Calculated properties

triclinic Li4Mn3Ti5O16 (P1) was studied in r2SCAN+U, where its computed lowest direct bandgap equals 1.51 eV.
monoclinic CdSe2O5 (C2/c) was studied in HSE06, where its computed lowest direct bandgap equals 4.75 eV, its D_calc equals 4.62 g/cm³ and its decomposition energy (negative if stable) equals -12 meV atom⁻¹.
Within HSE06, orthorhombic Ba5Ga6O14 (Cmc21) is found to have a computed lowest direct bandgap of 4.64 eV.
Within HSE06, monoclinic VS3 (P21/m) is found to have a computed lowest direct bandgap of 1.84 eV.